SrSc$_{2}$O$_{4}$ (Cmcm) was studied in r2SCAN meta-GGA, where its average Sr Bader charge equals 1.57 e, its average Sc Bader charge equals 2.06 e and its average O Bader charge equals -1.42 e.
Within r2SCAN meta-GGA, Y$_{2}$Ni$_{4}$RuGe$_{3}$ (P$\bar{4}$m2) is found to have an average Y Bader charge of 1.76 e, an average Ni Bader charge of -0.46 e, an average Ru Bader charge of -0.42 e and an average Ge Bader charge of -0.42 e.
Within r2SCAN meta-GGA, LaNi$_{4}$In (F$\bar{4}$3m) is found to have an average La Bader charge of 1.25 e, an average Ni Bader charge of -0.38 e and an average In Bader charge of 0.28 e.
K$_{2}$Sn(NH$_{2}$)$_{6}$ (R$\bar{3}$) was studied in r2SCAN meta-GGA, where its average K Bader charge equals 0.84 e, its average Sn Bader charge equals 2.27 e, its average N Bader charge equals -1.30 e and its average H Bader charge equals 0.32 e.
Within r2SCAN meta-GGA, Sc2Co3Si (P63/mmc) is found to have an average Sc Bader charge of 1.49 e, an average Co Bader charge of -0.70 e and an average Si Bader charge of -0.87 e.
Sc$_{4}$CP$_{2}$ (Pbam) was studied in r2SCAN meta-GGA, where its average Sc Bader charge equals 1.60 e, its average C Bader charge equals -2.41 e and its average P Bader charge equals -1.99 e.
Within r2SCAN+rVV10, LaHBrCl (R3m) is found to have an average La Bader charge of 1.97 e, an average H Bader charge of -0.60 e, an average Br Bader charge of -0.66 e and an average Cl Bader charge of -0.71 e.
Ca3Ce2ThP6 (C2/m) was studied in r2SCAN+rVV10, where its average Ca Bader charge equals 1.45 e, its average Ce Bader charge equals 1.72 e, its average Th Bader charge equals 2.07 e and its average P Bader charge equals -1.65 e.
Sr$_{2}$CuNSe (P4/mmm) was studied in r2SCAN meta-GGA, where its average Sr Bader charge equals 1.46 e, its average Cu Bader charge equals 0.23 e, its average N Bader charge equals -1.68 e and its average Se Bader charge equals -1.47 e.
CrPd$_{9}$Te$_{2}$ (P4/mmm) was studied in r2SCAN meta-GGA, where its average Cr Bader charge equals 0.97 e, its average Pd Bader charge equals -0.19 e and its average Te Bader charge equals 0.36 e.
Within r2SCAN meta-GGA, α-Mg2V2O7 (P21/c) is found to have an average Mg Bader charge of 1.77 e, an average V Bader charge of 2.28 e and an average O Bader charge of -1.16 e.
Within r2SCAN meta-GGA, α-LiUO$_{2}$(PO$_{4}$) is found to have an average Li Bader charge of 0.92 e, an average U Bader charge of 3.11 e, an average P Bader charge of 3.88 e and an average O Bader charge of -1.32 e.